Calculated properties

gas-phase dissociative ionization e⁻ + Rh(OMe)2 → Rh(OMe) + OCH3⁺ (rearranged) + 2 e⁻ / r2SCAN-D4//ωB97X-D3(BJ) (remark: not checked against measurements) / reaction threshold energy from thermochemistry at 0 K: 10.69 eV
gas-phase dissociative electron attachment e⁻ + GaH(OEt) → GaH + OEt⁻ / CCSD(T)//ωB97X-D3(BJ) (remark: not checked against measurements) / reaction threshold energy from thermochemistry at 0 K: 0.70 eV
dissociative electron attachment to gas-phase Te(SiH₃) giving Te⁻ + SiH₃ / B2GP-PLYP-D3(BJ)//ωB97X-D3(BJ) (remark: not checked against measurements) / reaction threshold energy from thermochemistry at 0 K: 0.80 eV
H⁻ + SbH(SiH₃)⁺ (rearranged) ion-pair channel of gas-phase SbH₂(SiH₃) under electron impact / CCSD(T)//ωB97X-D3(BJ) (remark: not checked against measurements) / reaction threshold energy from thermochemistry at 0 K: 10.17 eV
gas-phase dissociative ionization e⁻ + ZrCpMe2 → ZrCpMe⁺ + CH3 + 2 e⁻ / PBE0-D3(BJ)//ωB97X-D3(BJ) (remark: not checked against measurements) / reaction threshold energy from thermochemistry at 0 K: 8.63 eV
the gas-phase dissociative ionization e⁻ + PtBr4 → PtBr3⁺ + Br + 2 e⁻ / ωB97M-V//ωB97X-D3(BJ) (remark: not checked against measurements; a ground state's spin is unsure) / reaction threshold energy from thermochemistry at 0 K: 11.02 eV
the gas-phase dissociative ionization e⁻ + GaO → Ga⁺ + O + 2 e⁻ / r2SCAN-D4//ωB97X-D3(BJ) (remark: not checked against measurements) / reaction threshold energy from thermochemistry at 0 K: 10.52 eV
reaction SO₂(OH)(g) + e⁻ → SO(OH)⁺(g) + O⁻(g) + e⁻ / PBE0-D3(BJ)//ωB97X-D3(BJ) (remark: not checked against measurements) / reaction threshold energy from thermochemistry at 0 K: 11.37 eV
dissociative electron attachment to gas-phase TaO(NH₂) yielding Ta(NH₂)⁻ + O / ωB97M-V//ωB97X-D3(BJ) (remark: not checked against measurements; spin-contaminated) / reaction threshold energy from thermochemistry at 0 K: 7.70 eV
gas-phase dissociative ionization e⁻ + MeOCH2CH2OMe → CH3OCH2CH2 + OCH3⁺ (rearranged) + 2 e⁻, parent molecule: 1,2-dimethoxyethane / ωB97M-V//ωB97X-D3(BJ) / reaction threshold energy from thermochemistry at 0 K: 10.70 eV
dissociative electron capture by gaseous GeH₂Br to give GeHBr + H⁻ / ωB97M-V//ωB97X-D3(BJ) (remark: not checked against measurements) / reaction threshold energy from thermochemistry at 0 K: 1.10 eV
gas-phase dissociative ionization e⁻ + Hf(MeCp)2Me → Hf(MeCp)2 + CH3⁺ + 2 e⁻ / B2GP-PLYP-D3(BJ)//ωB97X-D3(BJ) (remark: not checked against measurements; a ground state's spin is unsure) / reaction threshold energy from thermochemistry at 0 K: 13.05 eV
gas-phase dissociative electron attachment e⁻ + GeCl3(OMe) → GeCl2(OMe)⁻ + Cl / ωB97M-V//ωB97X-D3(BJ) (remark: not checked against measurements) / reaction threshold energy from thermochemistry at 0 K: 0.30 eV
the gas-phase dissociative electron attachment e⁻ + NSi2H6 → SiH3N + SiH3⁻, parent molecule: disilylaminyl radical / PBE0-D3(BJ)//ωB97X-D3(BJ) (remark: not checked against measurements) / reaction threshold energy from thermochemistry at 0 K: 2.62 eV
gas-phase RuCl₃⁺ production via e⁻ + RuCl₃(NH₂) → RuCl₃⁺ + NH₂ + 2e⁻ / ωB97M-V//ωB97X-D3(BJ) (remark: not checked against measurements) / reaction threshold energy from thermochemistry at 0 K: 12.16 eV
the gas-phase dissociative ionization e⁻ + PdCl2(PMe3) → PdCl2 + PMe3⁺ + 2 e⁻ / ωB97M-V//ωB97X-D3(BJ) (remark: not checked against measurements) / reaction threshold energy from thermochemistry at 0 K: 10.84 eV
gas-phase dissociative electron attachment e⁻ + AlBr3(NCMe) → AlBr2(NCMe)⁻ (as loosely held pieces) + Br, NCMe: acetonitrile / PBE0-D3(BJ)//ωB97X-D3(BJ) (remark: not checked against measurements) / reaction threshold energy from thermochemistry at 0 K: 2.43 eV
gas-phase dissociative electron attachment e⁻ + AlMe2(OPh) → AlMe(OPh) + CH3⁻ / B2GP-PLYP-D3(BJ)//ωB97X-D3(BJ) (remark: not checked against measurements) / reaction threshold energy from thermochemistry at 0 K: 3.52 eV
the gas-phase dissociative electron attachment e⁻ + TiEtCl → TiEt⁻ + Cl / ωB97M-V//ωB97X-D3(BJ) (remark: not checked against measurements) / reaction threshold energy from thermochemistry at 0 K: 4.31 eV
the gas-phase ion-pair formation e⁻ + ZnMe(CH2tBu) → Zn(CH2tBu)⁺ + CH3⁻ + e⁻ / B2GP-PLYP-D3(BJ)//ωB97X-D3(BJ) (remark: not checked against measurements) / reaction threshold energy from thermochemistry at 0 K: 9.74 eV
dissociative electron capture by gaseous SnBr₃I to give SnBr₃ + I⁻ / ωB97M-V//ωB97X-D3(BJ) (remark: not checked against measurements) / reaction threshold energy from thermochemistry at 0 K: -0.65 eV
gas-phase ion-pair formation e⁻ + PCl2(OiPr) → PCl2⁻ + OiPr⁺ (rearranged) + e⁻ / B2GP-PLYP-D3(BJ)//ωB97X-D3(BJ) (remark: not checked against measurements) / reaction threshold energy from thermochemistry at 0 K: 7.90 eV
gas-phase dissociative ionization e⁻ + Hnacnac → nacnac + H⁺ + 2 e⁻, parent molecule: N,N'-dimethyl-2,4-pentanediimine (enamine), nacnac: the neutral radical of the N,N'-dimethyl-2,4-pentanediiminato ligand / ωB97M-V//ωB97X-D3(BJ) / reaction threshold energy from thermochemistry at 0 K: 17.32 eV
the gas-phase dissociative electron attachment e⁻ + RuO2F → RuOF⁻ + O / r2SCAN-D4//ωB97X-D3(BJ) (remark: not checked against measurements; a ground state's spin is unsure) / reaction threshold energy from thermochemistry at 0 K: 3.21 eV
gas-phase AlCl⁺ production via e⁻ + AlCl(NH₂) → AlCl⁺ + NH₂ + 2e⁻ / r2SCAN-D4//ωB97X-D3(BJ) (remark: not checked against measurements) / reaction threshold energy from thermochemistry at 0 K: 11.62 eV
the gas-phase dissociative ionization e⁻ + AlMe(NHtBu) → AlMe⁺ + NHtBu + 2 e⁻ / PBE0-D3(BJ)//ωB97X-D3(BJ) (remark: not checked against measurements) / reaction threshold energy from thermochemistry at 0 K: 10.39 eV
dissociative electron attachment to gas-phase HfCl₃(NH₂) yielding HfCl₂(NH₂)⁻ + Cl / B2GP-PLYP-D3(BJ)//ωB97X-D3(BJ) (remark: not checked against measurements) / reaction threshold energy from thermochemistry at 0 K: 4.33 eV
gas-phase dissociative ionization e⁻ + AlH3(SMe2) → AlH2(SMe2)⁺ + H + 2 e⁻ / r2SCAN-D4//ωB97X-D3(BJ) (remark: not checked against measurements) / reaction threshold energy from thermochemistry at 0 K: 9.12 eV
gas-phase ion-pair formation e⁻ + Ir(allyl)2 → Ir(allyl)⁺ + allyl⁻ + e⁻ / B2GP-PLYP-D3(BJ)//ωB97X-D3(BJ) (remark: not checked against measurements) / reaction threshold energy from thermochemistry at 0 K: 10.23 eV
gas-phase ion-pair formation e⁻ + Ru(CO)3(py) → Ru(CO)3⁻ + pyridine⁺ + e⁻, py: pyridine / B2GP-PLYP-D3(BJ)//ωB97X-D3(BJ) (remark: not checked against measurements) / reaction threshold energy from thermochemistry at 0 K: 8.97 eV
gas-phase ion-pair formation e⁻ + B(OEt)2 → B(OEt)⁻ (as loosely held pieces) + OEt⁺ (rearranged) + e⁻ / ωB97M-V//ωB97X-D3(BJ) (remark: not checked against measurements) / reaction threshold energy from thermochemistry at 0 K: 8.88 eV
gas-phase ion-pair formation e⁻ + HfCpCl → HfCp⁺ + Cl⁻ + e⁻ / ωB97M-V//ωB97X-D3(BJ) (remark: not checked against measurements; a ground state's spin is unsure; spin-contaminated) / reaction threshold energy from thermochemistry at 0 K: 7.89 eV